DFT results

* Sr3Au4In2 [C2/m]: r2SCAN meta-GGA nearest neighbours (Au–In) 2.77 Å, nearest neighbours (Sr–Au) 3.19 Å
* C13H14O3S [P-1]: r2SCAN+rVV10 nearest neighbours (H–O) 1.01 Å, nearest neighbours (C–H) 1.08 Å, nearest neighbours (C–O) 1.23 Å, nearest neighbours (C–C) 1.36 Å, nearest neighbours (C–S) 1.74 Å
* La3PdAu2 [Cmmm]: r2SCAN meta-GGA nearest neighbours (La–Pd) 3.06 Å, nearest neighbours (La–Au) 3.22 Å
* AuPd5La8 [I-4]: r2SCAN meta-GGA nearest neighbours (La–Pd) 2.91 Å, nearest neighbours (La–Au) 3.03 Å
* Y5Co2Ir [I4/mcm]: r2SCAN meta-GGA nearest neighbours (Co–Co) 2.16 Å, nearest neighbours (Y–Co) 2.87 Å, nearest neighbours (Y–Ir) 3.02 Å
* In4Sc3La2 [P21/c]: r2SCAN meta-GGA nearest neighbours (In–In) 2.93 Å, nearest neighbours (Sc–In) 2.99 Å, nearest neighbours (La–In) 3.27 Å
* NiMoWB2 [Imm2]: r2SCAN meta-GGA nearest neighbours (B–B) 1.85 Å, nearest neighbours (Ni–B) 2.08 Å, nearest neighbours (Mo–B) 2.32 Å, nearest neighbours (W–B) 2.32 Å
* Zn4AuSc [P6/mmm]: r2SCAN meta-GGA nearest neighbours (Zn–Zn) 2.51 Å, nearest neighbours (Au–Zn) 2.89 Å, nearest neighbours (Sc–Au) 2.90 Å
* C7H15B10CoS2 [P-1]: r2SCAN+rVV10 nearest neighbours (C–H) 1.08 Å, nearest neighbours (B–H) 1.18 Å, nearest neighbours (C–C) 1.43 Å, nearest neighbours (C–S) 1.78 Å, nearest neighbours (Co–C) 2.02 Å, nearest neighbours (Co–S) 2.16 Å
* Y6Ge3TeS2 [C2/m]: r2SCAN+rVV10 nearest neighbours (Y–Ge) 2.81 Å, nearest neighbours (Y–S) 2.88 Å, nearest neighbours (Y–Te) 3.03 Å
* SrLa4Se5 [I4/mmm]: r2SCAN+rVV10 nearest neighbours (La–Se) 3.02 Å, nearest neighbours (Sr–Se) 3.05 Å
* Mn3Mo3N [Fd-3m]: r2SCAN meta-GGA nearest neighbours (Mo–N) 2.12 Å, nearest neighbours (Mn–Mn) 2.45 Å
* Ir3MgLa2Sb4 [P-4m2]: r2SCAN meta-GGA nearest neighbours (Ir–Sb) 2.62 Å, nearest neighbours (Mg–Sb) 2.76 Å, nearest neighbours (La–Sb) 3.46 Å
* C25H24AgN8O3P [P1]: r2SCAN+rVV10 nearest neighbours (C–H) 1.08 Å, nearest neighbours (C–N) 1.16 Å, nearest neighbours (O–N) 1.25 Å, nearest neighbours (C–C) 1.39 Å, nearest neighbours (C–P) 1.82 Å, nearest neighbours (Ag–N) 2.28 Å
* ZnCuPt [Imm2]: r2SCAN meta-GGA nearest neighbours (Pt–Cu) 2.64 Å, nearest neighbours (Cu–Zn) 2.65 Å
* C10H16N2O8 [P-1]: r2SCAN+rVV10 nearest neighbours (H–N) 1.03 Å, nearest neighbours (H–O) 1.05 Å, nearest neighbours (C–H) 1.08 Å, nearest neighbours (C–O) 1.23 Å
* AlAu4Mg2Sc [R-3m]: r2SCAN meta-GGA nearest neighbours (Au–Al) 2.72 Å, nearest neighbours (Mg–Au) 2.78 Å, nearest neighbours (Sc–Au) 2.88 Å
* Pt4TaCa2Ge3 [P-4m2]: r2SCAN meta-GGA nearest neighbours (Pt–Ge) 2.45 Å, nearest neighbours (Ta–Pt) 2.58 Å, nearest neighbours (Ca–Ge) 3.12 Å
* K2AgIrBr6 [R-3]: r2SCAN+rVV10 nearest neighbours (Ir–Br) 2.51 Å, nearest neighbours (Ag–Br) 2.81 Å, nearest neighbours (K–Br) 3.23 Å
* Zn3Cu2Ca3 [Cmcm]: r2SCAN meta-GGA nearest neighbours (Cu–Zn) 2.52 Å, nearest neighbours (Ca–Zn) 3.01 Å, nearest neighbours (Ca–Cu) 3.05 Å
* CsCuCrCl6 [C2]: r2SCAN+U+rVV10 nearest neighbours (Cu–Cl) 2.30 Å, nearest neighbours (Cr–Cl) 2.32 Å, nearest neighbours (Cs–Cl) 3.39 Å
* CuCo3(PO4)4 [Pm]: r2SCAN+U nearest neighbours (P–O) 1.50 Å, nearest neighbours (Cu–O) 1.81 Å, nearest neighbours (Co–O) 1.85 Å
* Ga2PdLu [Cmcm]: r2SCAN meta-GGA nearest neighbours (Ga–Ga) 2.57 Å, nearest neighbours (Pd–Ga) 2.61 Å, nearest neighbours (Lu–Pd) 2.87 Å
* GdNi7O12 [Im-3]: r2SCAN+U nearest neighbours (Ni–O) 1.87 Å, nearest neighbours (Gd–O) 2.56 Å